DFT results

| Compound | Symmetry | Method | Remark | net magnetization [μB per atom] |
|---|---|---|---|---|
| tetragonal lithium rhodium platinum arsenide LiRhPtAs | P4/nmm | r2SCAN meta-GGA | - | 0.0 |
| hexagonal intermetallic Zr₂MnGa₃ | P6₃/mmc | r2SCAN meta-GGA | - | 0.0 |
| triclinic BaSrCd(CN)₆ | P1 | r2SCAN meta-GGA | - | 0.0 |
| orthorhombic calcium manganese tin germanide Ca₃Mn₃SnGe₂ | Cmme | r²SCAN+rVV10 | - | 0.0 |
| tetragonal bismuth cobalt oxide BiCoO₄ | I4₁md | r²SCAN+U | - | 0.0 |
| Ra2NdFeO5 | P21/c | r²SCAN+U | 4f moments left out | 0.0 |
| triclinic silver gold chloride Ag₂AuCl₅ | P1̄ | r2SCAN meta-GGA | - | 0.0 |
| tetragonal intermetallic ZrCo₂Al₅ | I4/mmm | r2SCAN meta-GGA | - | 0.1 |
| monoclinic Be₄SiB₄ | Cc | DFT (PBE) | - | 0.0 |
| (PI3)(P4O9) | R3m | r²SCAN+D4 | - | 0.0 |
| monoclinic silicon dichloride (SiCl₂) | C2/m | r²SCAN+D4 | - | 0.0 |
| TlBa2TaO6 | Fm-3m | DFT (PBE) | - | 0.0 |
| monoclinic RbMo₂Br₄Cl₃ | P2/c | r²SCAN+rVV10 | - | 0.0 |
| BaAg2C3S2 | R-3m | r²SCAN+rVV10 | - | 0.0 |
| Rb3Na3Gd2Br12 | P1 | r²SCAN+rVV10 | the magnetic order is undecided | 0.7 |
| Gd5Mg2Ag10Cd3 | I4/mmm | r2SCAN meta-GGA | - | 1.9 |